formula, system, theory, remark, quadrupole coupling C_Q of ⁷¹Ga [MHz], field-gradient asymmetry η
Ga2O3 (amorphous), "Ga atom (neighbours O at 1.86, 1.86 and 1.87 Å; H at 1.56 Å; nearest metal Ga at 2.96 Å; 1.56 Å from the defect) at an O vacancy holding one H (charge +1; as H on metal; the missing O was bonded to 3 Ga; nearest metals Ga at 1.9 Å, Ga at 2.2 Å, Ga at 2.2 Å, Ga at 3.2 Å and Ga at 3.4 Å)", LAK on r2SCAN geometries, such values missed their lab check; a learned potential made the glass, 32.9, 0.55